First-principles data

Calculations on the (010) surface of Ti5VC3 (C2/m, monoclinic) (terminated by 3 Ti, with Ti4V2C6 beneath) with DFT (r2SCAN) yield an isotropic surface stress f (tensile positive) of 1.3 N/m.
Calculations on the (010) surface of SrSn (Cmcm, orthorhombic) (Sr-terminated, with Sn beneath) with DFT (r2SCAN) yield an isotropic surface stress f (tensile positive) of 0.4 N/m.
With DFT (r2SCAN), we obtain for the (0001) surface of ScMgAu2Si2 (P-6m2, hexagonal) (terminated by a half layer of Mg, with Au beneath) an isotropic surface stress f (tensile positive) of -1.7 N/m.
Calculations on the (100) surface of Sc3MgRh2 (P4/mmm, tetragonal) (terminated by a half layer of Sc, with MgRh2 beneath) with DFT (r2SCAN) yield an isotropic surface stress f (tensile positive) of 1.4 N/m.